When LaOsGe3 in I4mm, no. 107 (at the r2SCAN equilibrium geometry) is calculated with r2SCAN with spin–orbit coupling, the ρλ along the a axis at constant λ is 27.1 ×10⁻¹⁶ Ω m², the product of bulk resistivity and electron mean free path for current along c, with constant mean free path is 13.5 ×10⁻¹⁶ Ω m² and the resistivity × mean free path (constant MFP, based on direction-averaged conductivity) is 20.3 ×10⁻¹⁶ Ω m².